LiSc2Ga2 (space group P4/mbm)
functional: rev-vdW-DF2
remark: doubtful: it includes the strain energy of another functional's geometry
E_form: -0.47 eV atom⁻¹

orthorhombic InVO₄
functional: MS2
remark: doubtful: it includes the strain energy of another functional's geometry
E_form: -2.05 eV atom⁻¹

intermetallic NiCu₂ (space group No. 71), neutral vacant Ni site, 27-atom supercell
functional: r²SCAN
average outward breathing displacement of the defect's nearest neighbours: -0.013 Å
largest displacement of a host atom: 0.024 Å

Sn3Si5Ge8 (space group P1), neutral Sn vacancy (site 2 of 3), 32-atom cell
functional: GGA-PBE
average outward breathing displacement of the defect's nearest neighbours: -0.455 Å
largest displacement of a host atom: 0.668 Å